Compound & Symmetry & Case & Functional & Result \\
\hline
SnAlIn & P3 & - & r2SCAN & magnetic moment per atom 0.00 Bohr magnetons per atom \\
WInN$_3$ & C2/m & - & r2SCAN & calculated density 8.38 g/cm^3; E$_{hull}$ (compound itself excluded from the hull) 69 meV atom⁻¹; cohesive energy of the solid 5.20 eV/atom \\
BeMnSi & Cmcm & no spin & r2SCAN & calculated band gap 0.00 eV \\
Y$_2$Eu$_2$Se$_5$ & I4/mmm & - & r2SCAN & enthalpy of formation -2.07 eV/atom \\
Mn2SiO5 & I41/a & (001) surface & r2SCAN & surface energy γ 0.89 J/m² \\
NiSb$_2$S$_4$ & R$\bar{3}$m & - & r²SCAN+rVV10 & enthalpy of formation -0.28 eV/atom \\
Ba$_{14}$Rb$_6$P$_6$SI$_{14}$ & P$\bar{3}$ & - & diffusion Monte Carlo on cohesion (with LDA's fixed nodes, against r²SCAN) & DMC correction to the cohesive energy -0.04 eV/atom \\
Ga$_4$Fe$_5$Cd$_3$S$_{16}$ & P1 & - & r2SCAN & shear modulus 21 GPa; Young modulus 53 GPa \\
MoCaSrTe$_4$ & Pbam & - & r2SCAN & enthalpy of formation -1.01 eV/atom \\
ordered BaTe$_{0.2}$S$_{0.8}$ & R$\bar{3}$m & compare: mixture & LDA & V$_0$ (LDA) 32.56 Å³/atom; energy of formation ΔE$_f$ (DFT-LDA) -2.100 eV/atom \\
Bi$_4$O$_6$S$_4$ & P$\bar{1}$ & - & r²SCAN+rVV10 & calculated density 7.07 g/cm^3; E$_{hull}$ (compound itself excluded from the hull) 33 meV atom⁻¹; cohesive energy of the solid 3.95 eV/atom \\
ZrKRb$_2$SeClF$_4$ & P4mm & - & r2SCAN & bulk modulus 21 GPa \\